## loss of H⁺ from [Al(NO₃)(H₂O)₅]²⁺ to form [Al(NO₃)(OH)(H₂O)₄]⁺ in aqueous solution, ligand, in any protonation state: nitrate
PBE0-D3(BJ)/SMD//B3LYP-D4 with 12 explicit outer waters results
remark: the same calculation in ωB97M-V/SMD missed its lab check; the method's mean absolute error on like measurements is 2.2 log units
pKa at 25 °C: 4.1